crystal & space group & case & functional & remark & result \\
\hline
hexagonal La2GaAl2Ge & P-6m2 & - & r2SCAN+SOC & - & density of states N(E) averaged over approximately EF ± 0.2 eV 0.405 states/eV per atom \\
rhombohedral Hf2VS6 & R-3 & ultrathin sheet, 1 layer & HSE06+D3(BJ) & - & valence band maximum below the vacuum level 6.69 eV \\
Zn5SSe3Te & R3m & (11-20) surface, 8.0 Å film & r²SCAN & - & surface energy γ 0.35 J/m^2 \\
trigonal Ge3SSe5 & P31m & - & PET-MAD-S 1.6+D3(BJ) (machine-learned potential) & - & elastic stiffness constant C44 9.49 GPa; highest zone-center phonon frequency of the computed cell 327.1 cm⁻¹; polycrystalline Poisson's ratio ν (Hill average) 0.315 \\
MgRh2Bi4 & R-3m & Pb substituting for Mg, 1 in 4 & GGA-PBEsol & - & substitution energy E_sub 0.83 eV \\
(001) tetragonal Ir5Rh4 surface & I4/mmm & 3.8 Å film & r2SCAN+SOC & - & density of states N(E) averaged over approximately EF ± 0.2 eV 1.736 states/eV per atom \\
La3Pd8Cu & Cm & neutral La vacancy (next to 1 Cu, 3 La and 12 Pd), 36-atom cell, from the pure elements & r2SCAN-L & doubtful: it includes the strain energy of another functional's geometry & defect formation enthalpy ΔHf 2.19 eV \\
trigonal VSnS2Se2 & P-3m1 & Sb_{Sn}, 1 in 4 & LDA & - & density of states N(E) averaged over approximately EF ± 0.4 eV 0.515 states/eV per atom; electron spin polarization in an energy window around EF 40.53 %; total spin magnetic moment of the cell 3.707 Bohr magnetons; highest spin moment of any atom 0.973 Bohr magnetons \\
monoclinic In3GaAl3P7 & Cm & - & r²SCAN & - & lattice constant a 6.923 Å; cell parameter along the b axis 3.997 Å; cell parameter along the c axis 23.04 Å \\
orthorhombic Ba2AgAu4Sb3 & C222 & - & r²SCAN & - & lattice constant a 6.833 Å; cell parameter along the b axis 6.871 Å; cell parameter along the c axis 11.09 Å \\
tetragonal Pd6AgBi & P4/mmm & neutral N_{i}, 32-atom cell & LDA & doubtful: the average over energy may be far from the value at the Fermi level itself, and can even change the other way & density of states N(E) averaged over approximately EF ± 0.4 eV 0.674 states/eV per atom \\
(110) rock-salt GaTe surface & - & 6.1 Å film & LDA & - & vacuum work function 4.91 eV \\
trigonal Ba2NiF6 & P-3m1 & - & r2SCAN+rVV10 & - & volume per atom 14.1 Å^3/atom \\
(010) orthorhombic CoPt5 surface & Cmmm & 11.6 Å film & r2SCAN+rVV10 & - & vacuum work function 5.50 eV \\
cubic ZrSc3N4 & Pm-3m & neutral V_{Zr}, 32-atom cell, from the pure elements & GGA-PBEsol & - & defect formation enthalpy ΔHf 6.36 eV \\
monoclinic Ni5O8 & C2/m & - & r²SCAN & not the ground state & volume per atom 9.3 Å^3/atom \\
monoclinic V2WSi3Ge3 & C2 & - & HSE & - & density of states N(E) averaged over approximately EF ± 0.4 eV 0.287 states/eV per atom; mixing energy relative to V2WSi6 and V2WGe6 in the C222 structure 31.55 meV atom⁻¹ \\
(11-20) rhombohedral CoNi2Cu5 surface & R3m & 3.7 Å film & GGA-PBEsol & - & total magnetic moment per atom 0.39 μB/atom \\
orthorhombic SrBiCuS2Te & Cmcm & - & HSE & - & calculated bandgap energy 1.32 eV \\
2H beta-GaSe & - & Pt_{Ga}, 1 in 16 & LDA & doubtful: the moment doesn't fit the electron count, so bands are partly filled on this k-mesh & calculated gap between the highest occupied and lowest unoccupied levels 0.000 eV \\
Co2AgAl4 & R-3m & (11-20) surface, 4.2 Å film & MS0 & - & density of states N(E) averaged over approximately EF ± 0.2 eV 0.563 states/eV per atom; electron spin polarization in an energy window around EF 14.08 %; highest spin moment of any atom 1.585 Bohr magnetons \\
MgVGe & P4/nmm & - & MACE-MPA-0 (machine-learned potential) & without LO-TO splitting & highest Γ-point phonon frequency 240 cm⁻¹ \\
cubic IrCu7 & Fm-3m & Ni_{Cu} (next to 10 Cu and 2 Ir), 1 in 28 & r2SCAN+SOC & - & density of states N(E) averaged over approximately EF ± 0.4 eV 0.521 states/eV per atom \\
monoclinic Ni3Se4O10Cl2 & C2/m & - & LDA & not the ground state; doubtful: it includes the strain energy of another functional's geometry & E_form -0.77 eV per atom \\
(001) monoclinic Ba5As2 surface & C2/c & 12.9 Å film & GGA-PBEsol & - & vacuum work function 2.51 eV \\
monoclinic In2Ga3BAs6 & Pm & - & MS2 & - & calculated bandgap energy 0.15 eV \\
V2CuAl & P4/mmm & neutral Al-on-V antisite, 32-atom cell & r²SCAN & - & density of states N(E) averaged over approximately EF ± 0.4 eV 0.707 states/eV per atom \\
rhombohedral KBa2O6I & R-3 & - & r²SCAN & - & lattice constant a 6.212 Å; cell parameter along the c axis 14.61 Å \\
TiAl3-type Pd3In & - & Sb_{Pd} (site 2 of 2), 1 in 24 & r²SCAN & - & lattice constant a 4.057 Å; cell parameter along the c axis 7.900 Å; average distance from the dopant site to its 12 nearest neighbors 2.875 Å; relative change in volume per atom 1.722 % \\
triclinic Li3VOF5 & P1 & Cr_{V}, 1 in 4 & HSE & - & substitution energy E_sub 2.69 eV \\
BaAg2GeSSe3 & P1 & neutral Se-on-S antisite, 32-atom cell, from the pure elements & r2SCAN+rVV10 & doubtful: it includes the strain energy of another functional's geometry & defect formation enthalpy ΔHf 0.25 eV \\
TiNi4P2 & P42/mnm & Te substituting for P, 1 in 8 & r2SCAN+rVV10 & - & substitution energy E_sub 2.64 eV \\